{"formula": "VNb2TaC4", "sg": "#160", "xc": "MACE-MPA-0 (machine-learned potential)", "elastic stiffness c44 [GPa]": 217.2, "isotropic Poisson ratio (VRH)": 0.256, "longitudinal sound velocity vl (polycrystalline) [km/s]": 7.980, "shear sound speed (polycrystalline) [km/s]": 4.568, "Debye temperature derived from elastic moduli [K]": 683.3}
{"formula": "Sn2GeSi", "sg": "#160", "xc": "GFN1-xTB (tight binding)", "elastic stiffness c44 [GPa]": 15.52, "isotropic Poisson ratio (VRH)": 0.369, "Vickers hardness (empirical model) [GPa]": 2.139, "longitudinal sound velocity vl (polycrystalline) [km/s]": 3.670, "shear sound speed (polycrystalline) [km/s]": 1.673, "Debye temperature derived from elastic moduli [K]": 185.5}
{"formula": "chalcopyrite magnesium silicon arsenide", "xc": "PET-OMAD-S (machine-learned potential)", "elastic stiffness c44 [GPa]": 37.75, "isotropic Poisson ratio (VRH)": 0.327, "longitudinal sound velocity vl (polycrystalline) [km/s]": 5.030, "shear sound speed (polycrystalline) [km/s]": 2.548, "Debye temperature derived from elastic moduli [K]": 297.4}
{"formula": "RhCu", "sg": "#187", "xc": "SevenNet-l3i5 (machine-learned potential)", "elastic stiffness c44 [GPa]": 46.48, "isotropic Poisson ratio (VRH)": 0.360, "longitudinal sound velocity vl (polycrystalline) [km/s]": 5.183, "shear sound speed (polycrystalline) [km/s]": 2.423, "Debye temperature derived from elastic moduli [K]": 342.8}